gaseous Cu(acac), name: (acetylacetonato)copper; ωB97M-V//ωB97X-D3(BJ) (remark: not checked against measurements; the double hybrid and the other functionals disagree); VIE: 8.13 eV; adiabatic IE: 7.74 eV
gas-phase dissociative ionization e⁻ + Ti(OtBu)3 → Ti(OtBu)2⁺ + OtBu + 2 e⁻; PBE0-D3(BJ)//ωB97X-D3(BJ) (remark: not checked against measurements); 0 K thermochemical threshold energy: 10.67 eV
a-InGaO (In:Ga = 2:1), O atom (bonded to 3 In and 1 Ga at 1.87 to 2.33 Å), defect-free, quenched sample 1; LAK on r2SCAN geometries (remark: such values missed their lab check; a learned potential made the glass); ¹⁷O QCC (C_Q): 2.68 MHz
monoclinic zirconium oxide (P2_1/c), Ti–vacancy complex (Ti_Zr–v_Zr), in the lowest form on its migration path; r²SCAN (remark: a rival form or path lies close; not checked against measurements); lowest principal value of the elastic dipole tensor for q = -4, E_F = E_VBM (positive = expansive): -1.6 eV; intermediate principal value of the elastic dipole tensor (positive = expansive) for charge state -4, Fermi level at the VBM: 3.4 eV; largest elastic dipole eigenvalue at charge -4, Fermi energy at the valence-band maximum (positive if the lattice expands): 18.7 eV
a-InZnO (In:Zn = 2:1), O atom (bonded to 3 In and 1 Zn; 2.74 Å from the defect) at an O vacancy holding one H (charge -1; as H on metal; the missing O was bonded to 3 In; nearest metals In at 2.0 Å, In at 2.0 Å, In at 2.2 Å, In at 3.3 Å and In at 3.8 Å); HSE06 on r2SCAN geometries (remark: such values missed their lab check; a learned potential made the glass; the structure isn't a minimum in HSE06; it may ionize in a larger cell; metals trap two of the electrons, and in HSE06 such forms are almost never as stable as charge +1; includes a lasting rearrangement of the glass); ¹⁷O QCC (C_Q): 2.94 MHz
Langmuir–Hinshelwood step Al(CH3CH(CH2)CH3)3* + TiCl4* → Al(CH3CH(CH2)CH3)3Cl* + TiCl3* on the Al-terminated Al3Ti(110) slab; harmonic transition-state theory on optB88-vdW//rev-vdW-DF2 (remark: the same calculation in rev-vdW-DF2 missed its lab check on barriers; the saddle is only one stage's, and another may be higher; DFT didn't follow the whole path); 200 °C forward rate constant per site at unit coverages, log10(k/s⁻¹): 1.6; 300 °C forward rate constant per site at unit coverages, log10(k/s⁻¹): 3.7; 400 °C forward rate constant per site at unit coverages, log10(k/s⁻¹): 5.2; log10 of the reverse rate constant in s⁻¹ at 300 °C, per site at unit coverages: 3.9
W (Im-3m), free-standing 0.22 nm thick (110) film, 1 atomic layer, 300 K, current along [1-1-1]; RPBE on rescaled r2SCAN geometries (remark: not checked against measurements); ballistic conductance per unit width: 9.18 G₀/nm; ballistic electrical conductance divided by cross-section area: 3.15 ×10¹⁵ S/m²; ballistic conductance per unit area normalised by its bulk value: 3.65; conductivity ratio σ/σ_bulk assuming equal, constant relaxation times: 3.00
In(NMe2)3 adsorbed on hydroxylated α-Al2O3(0001), with 15.3 bridging OH per nm², coverage 0.73 per nm², intact; ωB97M-V//r2SCAN+rVV10 (remark: not checked against measurements; counts from the monomer, though the vapour can be largely dimers); adsorption energy (negative if bound): -2.29 eV
cobalt disilicide (Fm-3m), solute Al atoms, rich limits set by the pure elements or spontaneous vacancies, ignoring other compounds; RPBE on r2SCAN geometries (remark: not checked against measurements); equilibrium activation energy for diffusion by the interstitial mechanism, relative to its most stable site (Co-rich limit): 4.13 eV; equilibrium activation energy for diffusion by the interstitial mechanism, relative to its most stable site (Si-rich limit): 3.51 eV
amorphous oxide with a metal composition of In:Ga:Zn = 1:3:2, Ga atom (bonded to 4 O at 1.82 to 1.90 Å) (the lower in coupling of 2 such), defect-free, quenched sample 1; HSE06 on r2SCAN geometries (remark: such values missed their lab check; a learned potential made the glass); C_Q(⁷¹Ga): -16.2 MHz
reaction Ru(EtCp)(dmpd)* + O* → Ru(cyclo[C(CH2CH3)CCHCHCH])(dmpd)* + OH* on Ru(10-15), dmpd: 2,4-dimethylpentadienyl; harmonic transition-state theory on RPBE//rev-vdW-DF2 (remark: the barrier may be far too high, as the path may not begin at the reactant's lowest pose); 200 °C forward rate constant per site at unit coverages, log10(k/s⁻¹): -8.7; 300 °C forward rate constant per site at unit coverages, log10(k/s⁻¹): -5.0; 400 °C forward rate constant per site at unit coverages, log10(k/s⁻¹): -2.3; log10 of the reverse rate constant in s⁻¹ at 300 °C, per site at unit coverages: -9.2
amorphous HfO2 with 6.7 OH per nm², MoF6 adsorbed, 1.19 nm² cell, gas at 10 Pa; transition-state theory on HSE06-D3(BJ)//r2SCAN+rVV10 (remark: not checked against measurements; includes a rearrangement of the surface; one patch of a glass that a learned potential made); log10 of the equilibrium fractional coverage by the intact molecule at 250 °C, ignoring reactions: 0.0
amorphous oxide with a metal composition of In:Ga:Zn = 4:2:3, In atom (bonded to 5 O at 2.10 to 2.30 Å), defect-free, quenched sample 6; LAK on r2SCAN geometries (remark: such values missed their lab check, which had only other elements; a learned potential made the glass); nuclear quadrupole interaction constant C_Q(¹¹⁵In): 215 MHz
substitutional Hf at the Ni site 0.7 Å below the Si-terminated NiSi2(111) surface; BEEF-vdW on rescaled rev-vdW-DF2 geometries (remark: the same calculation in rev-vdW-DF2 missed its lab check on pure metals; reference state: a whole plane shifted sideways, so it may depend on the slab's size; reference state: metastable, as a structure with a displaced host atom lies lower); segregation energy relative to the equivalent site 3.8 Å below the surface (negative if this site is favored): -1.24 eV
NH3 on unpassivated, bare Ni(111), coverage 1.20 per nm², intact; rev-vdW-DF2; minimum N-Ni distance between adsorbate N and surface Ni: 2.01 angstrom
Al3 Pd2 (P-3m1), 0.2 at.% excess Pd; PBEsol + dilute-defect thermodynamics (remark: the same calculation in r2SCAN missed its lab check on diffusion in compounds); c-axis effective activation energy for diffusion mediated by Al vacancies at 300 °C, E_f + E_m: 2.78 eV; apparent activation energy for diffusion parallel to c by the Al interstitial mechanism at 300 °C, formation and migration energies combined: 1.23 eV
elemental silicon, Se–vacancy pair (Se_Si–v_Si), charge -1, spin 1/2, about Cs symmetry, nucleus: Si with 4 Si at 2.36 Å, 4.08 Å from the atom with the most spin, mean of 2 alike; r2SCAN on HSE06 geometries (remark: sensitive to the k-mesh); site spin magnetisation (Voronoi-cell integration): 0.017 electrons
indium gallium zinc oxide (P2/m), Li incorporated on the Zn sublattice, Ga and Zn ordered in rows, charge 0, spin 1/2, about C1 symmetry, nucleus: Ga with 5 O at 1.87 to 2.12 Å, 1.91 Å from the atom with the most spin; DD-PBE0 on HSE06 geometries (remark: the sign means little, as η is near 1); ⁶⁹Ga nuclear quadrupole coupling eQV_zz/h: -12.8 MHz
TiO2/SiO2 superlattice (rutile phase, (110) stacking), 2 and 1 cation planes in turn, stress-free, space group Cmcm, the ideal rutile cell's axes a ≤ b; PBEsol on r2SCAN+rVV10 geometries (remark: not checked against measurements; functionals give different space groups; one mode may be slightly unstable); average Born effective charge of Ti along the a axis: 5.50 e; average Born dynamical charge of Ti along b: 5.50 e; ⟨Z*_cc⟩ of Ti: 7.66 e; average Born effective charge of Si along the a axis: 4.72 e; average Born dynamical charge of Si along b: 4.72 e; ⟨Z*_cc⟩ of Si: 4.25 e
germanium, substitutional Si impurity, neutral, 1e20 defects/cm³; PBEsol (partly with r2SCAN force constants) + T-matrix and Boltzmann transport (remark: the same calculation in r2SCAN missed its lab check; the host's gap nearly or wholly closes in this functional); LTC at room temperature with a 20 nm boundary MFP: 6.78 W/m-K; LTC at room temperature with a 100 nm boundary MFP: 14.2 W/m-K; LTC at room temperature with a 1000 nm boundary MFP: 26.4 W/m-K
polar Pca2₁ phase of Hf0.5Zr0.5O2 with 6.25 cat.% In and 6.25 cat.% Ta, stress-free, one quasi-random Hf14Zr14In2Ta2O64 cell, single domain, axis 1 the long one and 3 along the polarization as counted from fluorite; r2SCAN+rVV10 (remark: not checked against measurements); e33 piezoelectric coefficient: -1.55 C/m2; e31 piezoelectric coefficient: -1.89 C/m2; e32 piezoelectric coefficient: -1.62 C/m2; e15 piezoelectric coefficient: -0.27 C/m2; e24 piezoelectric coefficient: 0.67 C/m2
the reaction NH3* → NH2* + H* on Si-terminated TaSi2(10-12); RPBE//rev-vdW-DF2; transition-state energy relative to the adsorbed reactant: 1.12 eV; transition-state level on the energy profile, with the gas-phase reactant as zero: 0.67 eV
polar orthorhombic (Pca21) Hf0.5Zr0.5O2 with Pb on 6.25% of the cation sites and compensating vacancies on 3.12% of the O sites, stress-free, one quasi-random Hf15Zr15Pb2O62 cell, single domain, axis 1 the long one and 3 along the polarization as counted from fluorite; GGA-PBEsol (remark: not checked against measurements); stiffness coefficient C11: 336 GPa; stiffness coefficient C22: 328 GPa; stiffness coefficient C33: 327 GPa; stiffness coefficient C23: 108 GPa; stiffness coefficient C13: 99 GPa; stiffness coefficient C12: 123 GPa
reaction of Si(CH3)(OSiH3)3 with NH3 in water to give Si(CH3)(NH2)(OSiH3)2 and SiH3(OH), undissociated molecules at 1 mol/L in pure water, no explicit solvent; r2SCAN-D4/SMD//B3LYP-D4 (remark: checked against only a few measurements); ΔG of reaction (25 °C): 56.4 kJ/mol